Relaxed structures from a DFT study of a Si dangling bond (backed by three C) near the interface of SiO2 on 4H-SiC(1-100)

They can include metastable forms and reference structures, such as a clean host or a free molecule. Learned potentials proposed many of the starting structures, and made any amorphous part.

A reaction's end (C80H5O70Si112, net moment 1 μB), relaxed in r2SCAN:
267
Lattice="12.3112 0 0 0 10.0772 0 -0.1149 0.7693 25.09" pbc="T T T"
C 4.611 7.205 0.149
Si 7.628 5.179 0.179
Si 4.535 5.291 0.168
C 7.765 7.084 0.2
C 1.496 7.197 0.234
H 3.042 10.043 0.168
Si 10.756 5.157 0.343
Si 1.486 5.306 0.309
C 10.747 7.049 0.365
C 6.081 4.589 1.047
Si 6.168 7.785 1.049
Si 6.102 2.705 1.132
Si 3.033 2.796 1.119
C 9.159 4.554 1.121
Si 3.062 7.776 1.125
Si 9.191 2.71 1.22
Si 12.301 2.665 1.154
C -0.005 4.551 1.169
C 3.041 4.69 1.179
Si 9.219 7.772 1.192
Si 12.287 7.774 1.177
C 3.049 9.644 1.192
C 6.173 9.669 1.154
C 9.198 9.667 1.172
C 12.24 9.653 1.187
Si 1.505 0.208 2.035
Si 4.599 0.217 2.016
C 1.534 2.101 2.026
C 4.558 2.115 2
Si 7.671 0.203 2.083
Si 10.729 0.2 2.089
C 7.639 2.099 2.062
C 10.749 2.095 2.067
C 6.154 7.13 2.848
Si 6.116 5.23 2.87
Si 9.186 5.225 2.909
Si 12.288 5.215 2.943
Si 3.051 5.264 2.942
C 9.213 7.122 2.943
C 12.291 7.116 2.937
C 3.059 7.152 2.913
Si 1.518 2.72 3.811
Si 4.576 2.723 3.794
Si 7.656 2.719 3.823
Si 10.746 2.717 3.829
C 1.517 4.61 3.837
C 4.591 4.614 3.801
C 7.65 4.607 3.796
C 10.732 4.604 3.811
Si 7.669 7.749 3.806
Si 10.753 7.746 3.831
Si 1.518 7.761 3.818
Si 4.608 7.766 3.778
C 1.505 9.649 3.815
C 7.673 9.637 3.84
C 10.741 9.634 3.847
C 4.601 9.654 3.799
Si 3.053 0.197 4.693
Si 6.129 0.2 4.702
Si 9.208 0.195 4.728
Si 12.285 0.198 4.716
C 3.049 2.094 4.696
C 6.117 2.094 4.687
C 9.204 2.092 4.713
C 12.286 2.095 4.706
Si 1.509 5.239 5.611
Si 4.593 5.24 5.579
Si 7.663 5.238 5.58
Si 10.74 5.237 5.592
C 1.516 7.133 5.602
C 4.602 7.136 5.567
C 7.671 7.13 5.584
C 10.75 7.128 5.604
Si 3.046 2.718 6.468
Si 6.127 2.716 6.456
Si 9.211 2.718 6.488
Si 12.279 2.719 6.481
C 3.056 4.608 6.491
C 6.124 4.604 6.461
C 9.207 4.607 6.478
C 12.271 4.609 6.494
Si -0.027 7.755 6.497
Si 3.062 7.755 6.477
Si 6.137 7.757 6.468
Si 9.211 7.756 6.485
C -0.028 9.643 6.491
C 3.05 9.643 6.473
C 6.135 9.645 6.475
C 9.215 9.644 6.498
C 4.591 2.09 7.325
C 1.5 2.092 7.356
C 7.666 2.092 7.352
C 10.752 2.1 7.393
Si 1.509 10.274 7.369
Si 4.592 10.272 7.35
Si 7.674 10.275 7.367
Si 10.753 10.278 7.39
Si 6.125 5.236 8.231
C 6.147 7.128 8.239
Si 3.057 5.234 8.278
Si 9.21 5.239 8.26
Si 12.264 5.237 8.279
C -0.034 7.13 8.283
C 3.065 7.129 8.266
C 9.213 7.133 8.263
Si 1.49 2.709 9.127
Si 4.595 2.716 9.08
Si 7.665 2.718 9.122
C 1.492 4.6 9.147
C 7.658 4.606 9.097
Si 4.625 7.744 9.138
Si 1.517 7.755 9.15
Si 7.678 7.759 9.147
C 1.503 9.641 9.149
C 4.599 9.628 9.118
C 7.684 9.644 9.141
Si 10.754 2.725 9.185
C 4.611 4.605 9.165
C 10.729 4.616 9.209
Si 10.735 7.76 9.178
C 10.759 9.649 9.169
C 3.055 2.06 9.915
C 6.111 2.081 9.961
C 9.198 2.09 10.022
Si 3.061 10.239 10.003
Si 6.132 10.275 9.991
Si 9.221 10.284 10.043
C -0.013 2.11 10.108
Si -0.022 10.282 10.079
Si 7.649 5.242 10.846
Si 1.486 5.244 10.916
C 1.523 7.136 10.93
C 4.67 7.123 10.927
C 7.686 7.141 10.935
Si 4.65 5.229 10.979
Si 10.721 5.268 11.018
C 10.718 7.16 10.986
Si 3.038 2.706 11.618
Si 6.067 2.681 11.719
C 3.037 4.597 11.744
Si 9.212 2.695 11.797
C 9.123 4.572 11.778
Si 3.113 7.71 11.77
Si -0.026 7.776 11.806
Si 6.182 7.814 11.824
C 3.077 9.582 11.786
C 6.141 9.686 11.759
C 9.226 9.702 11.833
Si -0.013 2.763 11.93
C 6.207 4.557 11.86
C -0.043 4.66 11.928
Si 9.185 7.825 11.867
C -0.018 9.638 11.873
C 4.516 2.085 12.602
C 7.606 2.124 12.633
Si 4.594 10.283 12.641
C 1.612 2.058 12.652
C 10.736 2.095 12.72
Si 1.568 10.229 12.686
Si 7.656 10.337 12.673
Si 10.767 10.298 12.792
O 8.696 4.948 13.152
O 3.294 6.94 13.229
O 12.24 7.119 13.309
Si 2.994 5.346 13.449
Si 7.152 4.453 13.527
O 6.39 7.522 13.469
O 8.991 7.554 13.499
Si 0.082 5.521 13.614
H 10.668 2.486 13.745
O 7.308 2.84 13.888
O 2.12 2.529 13.955
Si 3.764 2.78 14.138
O 1.566 5.265 14.192
O 1.674 9.706 14.211
O 7.657 9.724 14.187
O 4.62 9.792 14.197
O 4.007 4.413 14.319
Si 7.69 8.098 14.335
H 4.864 8.871 14.334
O 10.831 9.824 14.363
O 11.383 5.107 14.801
O 6.636 5.129 14.867
O 4.197 2.117 15.514
O 2.8 7.747 15.75
Si 1.766 9.008 15.661
O 7.664 7.816 15.927
Si 11.198 9.417 15.895
O 0.244 8.522 15.98
Si 11.341 4.701 16.367
Si 6.11 5.171 16.393
O 11.031 3.113 16.45
O 5.074 6.421 16.466
H 8.244 2.174 16.551
O 9.961 8.688 16.607
O 2.291 10.114 16.736
O 11.527 0.631 16.792
Si 4.2 2.859 16.945
Si 3.975 7.523 16.862
O 5.495 3.8 16.992
O 2.966 3.891 17.117
O 0.457 4.952 17.13
O 10.132 5.471 17.093
O 4.621 9.015 17.137
Si 8.511 8.361 17.242
O 7.432 5.29 17.265
Si 11.706 2.049 17.466
O 0.944 2.444 17.712
Si 3.583 10.159 17.726
Si 1.534 3.951 17.84
O 4.17 1.581 17.951
Si 8.806 5.548 18.019
O 7.769 9.645 17.955
O 3.231 7.093 18.238
O 8.682 7.157 18.352
O 11.038 2.157 18.927
O 8.897 4.377 19.156
O 3.151 9.601 19.191
O 1.795 4.359 19.379
Si 8.014 10.216 19.49
Si 3.316 8.025 19.567
O 9.589 9.806 19.609
O 7.885 1.799 19.776
O 4.805 7.796 20.146
Si 8.559 3.257 20.316
O 11.684 8.163 20.347
Si 11.281 2.169 20.531
O 2.076 7.609 20.489
O 7.01 9.328 20.464
Si 10.667 9.386 20.736
Si 1.197 4.352 20.878
O 11.538 0.649 21.039
O 0.198 3.088 21.021
O 9.902 2.794 21.1
O 0.373 5.744 21.076
Si 0.597 7.351 21.079
Si 6.106 8.08 21.059
O 6.928 6.685 21.226
O 7.78 4.189 21.433
O 2.436 4.156 21.939
O 9.665 8.996 21.937
Si 7.797 5.66 22.152
O 9.236 6.443 22.34
O 5.494 8.351 22.526
O 0.605 7.914 22.581
Si 9.37 7.909 23.061
O 2.937 8.972 23.107
Si 2.746 4.52 23.485
Si 1.407 8.805 23.642
Si 4.475 8.939 23.608
O 4.097 5.43 23.747
O 7.309 5.484 23.704
O 0.776 10.322 23.681
O 4.965 10.506 23.733
O 7.648 0.913 23.852
O 10.498 0.885 23.882
O 1.461 5.435 23.9
O 7.994 8.258 23.897
H 10.699 5.508 24.023
O 10.647 8.144 24.039
Si 6.172 1.129 24.548
Si 11.987 1.053 24.558
Si 9.073 1.219 24.593
O 2.861 3.273 24.561
O 5.961 2.74 24.742
O -0.089 2.672 24.762
O 9.083 2.841 24.808

A reaction's end (C80H5O70Si112, net moment 1 μB), relaxed in HSE06:
267
Lattice="12.3112 0 0 0 10.0772 0 -0.1149 0.7693 25.09" pbc="T T T"
Si 7.627 5.173 0.201
Si 4.529 5.285 0.187
C 7.768 7.079 0.21
C 4.611 7.198 0.169
H 3.04 10.034 0.189
Si 1.482 5.3 0.331
C 1.494 7.19 0.255
Si 10.751 5.151 0.371
C 10.745 7.043 0.381
Si 3.03 2.792 1.135
C 9.154 4.548 1.146
C 6.077 4.583 1.065
Si 3.061 7.768 1.143
Si 6.17 7.776 1.066
Si 6.1 2.698 1.153
Si 9.188 2.703 1.244
Si 12.299 2.655 1.175
C 12.304 4.542 1.191
C 3.038 4.684 1.198
Si 9.218 7.763 1.212
Si 12.284 7.766 1.197
C 3.047 9.636 1.212
C 12.239 9.645 1.212
C 6.172 9.66 1.177
C 9.196 9.659 1.199
Si 4.597 0.21 2.034
C 1.533 2.094 2.043
C 4.554 2.108 2.015
Si 1.503 0.201 2.055
Si 7.668 0.196 2.104
Si 10.727 0.193 2.11
C 7.636 2.092 2.081
C 10.747 2.087 2.086
Si 6.112 5.224 2.884
Si 9.182 5.219 2.928
C 3.057 7.145 2.93
C 6.152 7.123 2.864
Si 12.286 5.208 2.96
Si 3.048 5.258 2.96
C 9.21 7.114 2.961
C 12.288 7.108 2.955
Si 1.516 2.714 3.824
Si 4.573 2.717 3.805
Si 7.654 2.713 3.838
Si 10.744 2.711 3.844
C 4.588 4.608 3.814
C 7.646 4.601 3.811
C 10.729 4.598 3.826
Si 7.666 7.742 3.82
Si 10.75 7.739 3.846
Si 1.516 7.754 3.833
Si 4.607 7.759 3.791
C 1.503 9.642 3.832
C 4.598 9.648 3.814
C 1.514 4.604 3.851
C 7.671 9.63 3.858
C 10.738 9.627 3.864
Si 3.05 0.192 4.705
Si 6.126 0.194 4.714
Si 9.206 0.189 4.74
Si 12.282 0.192 4.728
C 3.046 2.087 4.705
C 6.114 2.088 4.697
C 9.202 2.087 4.723
C 12.284 2.089 4.716
Si 1.506 5.234 5.623
Si 4.589 5.235 5.588
Si 7.659 5.234 5.591
Si 10.737 5.233 5.602
C 1.512 7.128 5.615
C 4.599 7.131 5.578
C 7.668 7.125 5.596
C 10.746 7.123 5.617
Si 3.042 2.713 6.474
Si 6.123 2.712 6.462
Si 9.209 2.713 6.494
Si 12.276 2.715 6.487
C 3.052 4.604 6.499
C 6.12 4.599 6.468
C 9.204 4.603 6.485
C 12.267 4.604 6.502
Si 3.059 7.75 6.486
Si 6.133 7.753 6.477
Si 9.207 7.751 6.494
Si 12.28 7.75 6.507
C 3.046 9.638 6.483
C 6.131 9.64 6.484
C 9.213 9.639 6.508
C 12.28 9.638 6.501
C 4.588 2.085 7.328
C 1.496 2.088 7.358
C 7.663 2.088 7.353
C 10.75 2.096 7.398
Si 1.505 10.27 7.375
Si 4.588 10.268 7.355
Si 7.671 10.272 7.371
Si 10.751 10.274 7.398
Si 6.121 5.233 8.234
C 6.143 7.125 8.245
Si 3.052 5.231 8.284
Si 9.208 5.237 8.263
Si 12.259 5.234 8.283
C 3.061 7.125 8.272
C 9.209 7.129 8.27
C 12.271 7.127 8.29
Si 1.484 2.706 9.125
Si 4.591 2.713 9.078
Si 7.664 2.716 9.118
C 1.486 4.596 9.149
C 7.654 4.603 9.095
Si 4.621 7.74 9.142
C 4.595 9.623 9.12
C 7.681 9.642 9.141
Si 10.751 2.722 9.184
C 4.607 4.602 9.167
C 10.725 4.614 9.212
Si 1.512 7.752 9.152
Si 7.674 7.757 9.15
Si 10.729 7.757 9.184
C 1.498 9.638 9.152
C 10.756 9.646 9.176
C 3.05 2.053 9.907
C 6.109 2.077 9.952
C 9.195 2.089 10.017
Si 3.058 10.236 10.003
Si 6.127 10.273 9.985
Si 9.216 10.283 10.043
C -0.016 2.107 10.106
Si -0.024 10.28 10.084
Si 7.648 5.244 10.838
Si 1.476 5.244 10.915
C 1.515 7.134 10.927
C 4.664 7.122 10.928
C 7.679 7.143 10.934
Si 4.644 5.228 10.976
Si 10.714 5.266 11.018
C 10.707 7.16 10.991
Si 3.031 2.711 11.6
Si 6.066 2.687 11.698
C 3.029 4.597 11.735
Si 9.21 2.695 11.786
C 6.206 4.559 11.848
C 9.116 4.573 11.779
Si 3.107 7.701 11.769
Si -0.032 7.772 11.803
Si 6.173 7.811 11.829
C 3.064 9.572 11.784
C 6.142 9.683 11.751
C 9.22 9.706 11.834
Si -0.015 2.761 11.922
C -0.05 4.658 11.926
Si 9.171 7.83 11.87
C -0.021 9.636 11.881
C 1.614 2.059 12.647
C 4.515 2.109 12.575
C 7.602 2.129 12.623
Si 4.587 10.298 12.619
C 10.733 2.097 12.71
Si 1.567 10.231 12.687
Si 7.646 10.339 12.659
Si 10.76 10.302 12.792
O 8.691 4.951 13.132
O 3.278 6.929 13.22
O 12.24 7.114 13.302
Si 2.982 5.341 13.44
Si 7.149 4.464 13.506
O 6.383 7.511 13.458
O 8.965 7.581 13.5
Si 0.078 5.522 13.613
H 10.667 2.484 13.736
O 2.122 2.533 13.927
O 7.317 2.845 13.863
Si 3.759 2.786 14.114
O 1.559 5.254 14.182
O 1.736 9.73 14.216
O 7.594 9.738 14.176
O 3.996 4.41 14.31
Si 7.654 8.111 14.331
O 10.817 9.843 14.363
O 11.388 5.129 14.812
O 6.634 5.116 14.853
O 4.203 2.094 15.476
H 7.989 2.192 15.57
O 2.788 7.754 15.74
Si 1.757 9.012 15.661
O 7.662 7.843 15.924
O 0.232 8.535 15.943
Si 11.186 9.434 15.893
O 8.337 1.939 16.432
O 11.091 3.104 16.408
Si 11.353 4.692 16.37
Si 6.099 5.174 16.375
O 5.07 6.426 16.438
O 9.96 8.697 16.613
H 7.797 1.194 16.705
O 2.282 10.105 16.748
O 11.551 0.622 16.803
Si 3.986 7.541 16.823
Si 4.191 2.849 16.912
O 5.469 3.806 16.955
O 2.942 3.853 17.092
O 10.123 5.421 17.102
O 4.625 9.039 17.078
O 0.457 4.95 17.153
Si 8.518 8.348 17.245
O 7.409 5.3 17.255
Si 11.695 2.047 17.464
Si 3.591 10.157 17.711
O 0.929 2.437 17.756
O 4.186 1.576 17.917
Si 1.53 3.936 17.852
Si 8.789 5.519 18.008
O 7.766 9.624 17.982
O 3.265 7.121 18.215
O 8.69 7.134 18.332
O 11.01 2.16 18.915
O 8.848 4.371 19.162
O 3.203 9.607 19.185
O 1.826 4.355 19.383
Si 8.009 10.201 19.524
Si 3.338 8.03 19.555
O 9.576 9.782 19.64
O 7.872 1.777 19.814
O 4.809 7.777 20.159
Si 8.54 3.251 20.322
O 11.699 8.181 20.365
Si 11.269 2.183 20.513
O 2.083 7.636 20.462
O 7.003 9.309 20.486
Si 10.671 9.39 20.756
Si 1.207 4.355 20.874
O 11.524 0.667 21.035
O 0.188 3.107 20.994
O 9.897 2.808 21.09
O 0.403 5.758 21.063
Si 0.618 7.364 21.076
Si 6.098 8.066 21.082
O 6.919 6.676 21.26
O 7.774 4.182 21.451
O 2.424 4.152 21.96
O 9.69 8.984 21.966
Si 7.793 5.648 22.175
O 9.228 6.436 22.361
O 5.479 8.35 22.54
O 0.636 7.909 22.584
Si 9.374 7.896 23.083
O 2.936 8.988 23.144
Si 2.737 4.516 23.505
Si 4.474 8.94 23.632
O 7.315 5.474 23.729
Si 1.407 8.802 23.663
O 0.762 10.309 23.706
O 4.086 5.426 23.77
O 4.974 10.5 23.758
O 7.65 0.908 23.884
O 10.493 0.876 23.917
O 1.455 5.429 23.925
O 8.004 8.245 23.928
H 10.686 5.504 24.051
O 10.646 8.116 24.067
Si 11.982 1.044 24.586
Si 6.176 1.124 24.575
Si 9.071 1.215 24.625
O 2.856 3.273 24.581
O -0.093 2.66 24.788
O 5.961 2.731 24.767
O 9.083 2.834 24.835

A reaction's end (C80H5O70Si112, net moment 1 μB), relaxed in HSE06:
267
Lattice="12.3112 0 0 0 10.0772 0 -0.1149 0.7693 25.09" pbc="T T T"
Si 7.626 5.173 0.195
Si 4.529 5.285 0.184
C 7.767 7.078 0.207
C 1.493 7.189 0.25
C 4.61 7.199 0.164
H 3.039 10.034 0.185
Si 1.482 5.299 0.327
Si 10.75 5.151 0.366
C 10.744 7.043 0.376
Si 6.099 2.697 1.15
Si 3.03 2.792 1.132
C 9.153 4.547 1.141
C 6.077 4.583 1.061
Si 3.06 7.768 1.139
Si 6.169 7.776 1.063
Si 9.187 2.703 1.24
Si 12.298 2.654 1.17
C 12.303 4.541 1.186
C 3.037 4.684 1.195
Si 9.217 7.762 1.209
Si 12.283 7.765 1.192
C 3.046 9.636 1.209
C 12.238 9.644 1.208
C 6.171 9.66 1.173
C 9.195 9.659 1.195
Si 4.596 0.209 2.031
C 1.532 2.093 2.039
C 4.553 2.108 2.012
Si 1.502 0.2 2.051
Si 7.667 0.196 2.1
Si 10.726 0.192 2.107
C 7.635 2.092 2.077
C 10.746 2.086 2.082
Si 6.112 5.224 2.881
Si 9.181 5.218 2.923
C 3.056 7.145 2.926
C 6.151 7.123 2.86
C 12.288 7.107 2.95
Si 12.284 5.207 2.956
Si 3.047 5.258 2.956
C 9.21 7.114 2.957
Si 1.515 2.713 3.82
Si 4.572 2.716 3.802
Si 7.653 2.713 3.834
Si 10.743 2.71 3.84
C 1.513 4.603 3.847
C 4.587 4.607 3.81
C 7.645 4.601 3.807
C 10.728 4.597 3.821
Si 7.665 7.742 3.816
Si 10.75 7.738 3.841
Si 1.515 7.753 3.829
Si 4.606 7.759 3.787
C 1.502 9.641 3.828
C 4.597 9.647 3.81
C 7.67 9.63 3.854
C 10.738 9.627 3.861
Si 3.049 0.191 4.701
Si 6.125 0.194 4.711
Si 9.205 0.189 4.736
Si 12.282 0.191 4.725
C 3.045 2.087 4.702
C 6.112 2.087 4.693
C 9.201 2.086 4.719
C 12.283 2.088 4.713
Si 1.504 5.233 5.619
Si 4.587 5.234 5.585
Si 7.658 5.233 5.587
Si 10.736 5.232 5.598
C 1.511 7.127 5.61
C 4.598 7.13 5.574
C 7.667 7.125 5.591
C 10.747 7.122 5.611
Si 3.04 2.712 6.47
Si 6.122 2.711 6.458
Si 9.208 2.713 6.49
Si 12.274 2.714 6.484
C 3.051 4.603 6.495
C 6.119 4.599 6.465
C 9.203 4.602 6.481
C 12.266 4.603 6.498
Si 3.058 7.749 6.482
Si 12.28 7.749 6.502
Si 6.132 7.752 6.472
Si 9.207 7.75 6.488
C 3.045 9.638 6.479
C 6.129 9.639 6.481
C 9.212 9.639 6.503
C 12.28 9.637 6.498
C 4.586 2.084 7.324
C 7.662 2.087 7.349
C 1.494 2.086 7.356
C 10.748 2.096 7.395
Si 1.505 10.269 7.374
Si 4.586 10.267 7.352
Si 7.67 10.272 7.367
Si 10.75 10.274 7.393
Si 6.119 5.232 8.231
C 6.142 7.124 8.241
Si 3.05 5.23 8.279
Si 9.206 5.236 8.259
Si 12.257 5.233 8.28
C -0.039 7.126 8.285
C 3.059 7.124 8.268
C 9.211 7.128 8.262
Si 1.483 2.704 9.123
Si 4.589 2.712 9.074
Si 7.662 2.716 9.114
C 1.484 4.595 9.146
C 7.653 4.603 9.091
Si 4.619 7.739 9.138
Si 7.676 7.756 9.141
C 4.592 9.623 9.117
C 7.68 9.642 9.137
Si 10.75 2.721 9.183
C 4.604 4.601 9.162
C 10.722 4.613 9.209
Si 1.511 7.75 9.15
Si 10.729 7.756 9.177
C 1.499 9.636 9.154
C 10.755 9.646 9.17
C 3.049 2.053 9.906
C 6.107 2.077 9.946
C 9.193 2.09 10.015
Si 3.056 10.234 10.005
Si 6.127 10.272 9.981
Si 9.215 10.284 10.037
C -0.017 2.105 10.105
Si -0.027 10.278 10.081
Si 7.644 5.243 10.836
Si 1.474 5.242 10.912
C 1.517 7.133 10.927
C 4.664 7.119 10.923
C 7.684 7.143 10.92
Si 4.642 5.226 10.971
Si 10.71 5.264 11.016
C 10.711 7.158 10.982
Si 3.03 2.705 11.602
Si 6.067 2.687 11.694
C 3.026 4.592 11.73
C 6.132 9.687 11.748
Si 9.206 2.695 11.787
C 6.201 4.558 11.841
C 9.11 4.574 11.784
Si 3.11 7.702 11.769
Si -0.033 7.77 11.801
Si 6.18 7.811 11.81
C 3.075 9.576 11.794
C 9.219 9.705 11.825
Si -0.015 2.757 11.922
C -0.054 4.655 11.923
Si 9.178 7.829 11.858
C -0.024 9.633 11.874
C 4.516 2.103 12.572
C 7.598 2.129 12.623
Si 4.587 10.3 12.619
Si 7.647 10.339 12.65
C 1.614 2.052 12.653
C 10.731 2.094 12.708
Si 1.562 10.221 12.693
Si 10.759 10.299 12.786
O 8.676 4.95 13.137
O 3.272 6.924 13.218
O 12.23 7.108 13.299
Si 2.974 5.336 13.433
O 6.429 7.481 13.424
Si 7.133 4.453 13.509
O 8.997 7.578 13.491
Si 0.07 5.516 13.609
H 10.664 2.483 13.732
O 2.126 2.519 13.936
O 7.3 2.839 13.861
Si 3.761 2.787 14.113
O 1.551 5.246 14.174
O 1.659 9.69 14.215
O 7.606 9.728 14.165
O 4.556 9.782 14.164
O 3.984 4.41 14.31
Si 7.678 8.1 14.312
O 10.809 9.837 14.359
O 6.573 5.109 14.84
O 11.387 5.114 14.816
H 5.078 10.237 14.828
H 4.866 7.889 15.005
O 4.23 2.115 15.482
Si 1.742 8.988 15.666
O 2.736 7.706 15.783
O 7.654 7.834 15.907
Si 11.175 9.431 15.891
O 0.212 8.533 15.979
Si 11.376 4.709 16.382
Si 6.14 5.121 16.397
O 11.038 3.129 16.465
O 5.098 6.338 16.61
O 9.941 8.704 16.608
O 2.28 10.097 16.733
O 11.505 0.648 16.78
Si 4.012 7.524 16.803
Si 4.226 2.837 16.934
O 5.543 3.741 16.995
O 2.994 3.859 17.12
O 0.503 4.94 17.122
O 4.622 9.036 17.11
O 7.527 5.208 17.16
O 10.204 5.488 17.154
Si 8.493 8.36 17.232
Si 11.711 2.053 17.467
O 0.952 2.435 17.703
Si 3.567 10.143 17.725
Si 1.561 3.931 17.842
O 4.178 1.556 17.923
Si 8.83 5.531 18.004
O 7.766 9.64 17.967
O 3.26 7.13 18.205
O 8.641 7.136 18.319
O 11.054 2.151 18.93
O 8.877 4.377 19.157
O 3.163 9.605 19.196
O 1.812 4.33 19.383
Si 3.328 8.022 19.546
Si 8.007 10.209 19.504
O 9.577 9.792 19.635
O 7.883 1.794 19.785
O 4.803 7.793 20.156
Si 8.551 3.259 20.318
O 11.692 8.174 20.364
Si 11.28 2.175 20.532
O 2.08 7.615 20.463
O 7.002 9.323 20.473
Si 10.665 9.386 20.754
Si 1.205 4.349 20.879
O 11.523 0.657 21.049
O 0.194 3.097 21.024
O 9.901 2.804 21.088
O 0.395 5.749 21.061
Si 0.614 7.356 21.073
Si 6.096 8.079 21.072
O 6.919 6.687 21.252
O 7.778 4.192 21.438
O 2.431 4.155 21.956
O 9.678 8.983 21.96
Si 7.789 5.657 22.168
O 9.227 6.438 22.358
O 5.484 8.36 22.535
O 0.632 7.905 22.581
Si 9.37 7.898 23.08
O 2.935 8.986 23.138
Si 2.74 4.517 23.503
Si 4.474 8.941 23.626
O 7.311 5.477 23.721
Si 1.406 8.8 23.657
O 0.761 10.307 23.702
O 4.089 5.427 23.767
O 4.97 10.503 23.756
O 7.648 0.908 23.881
O 10.492 0.876 23.914
O 1.456 5.428 23.921
O 8.001 8.245 23.925
H 10.686 5.503 24.046
O 10.644 8.118 24.062
Si 11.981 1.042 24.582
Si 6.174 1.125 24.572
Si 9.07 1.214 24.621
O 2.857 3.272 24.577
O -0.093 2.659 24.784
O 5.96 2.731 24.763
O 9.081 2.833 24.831
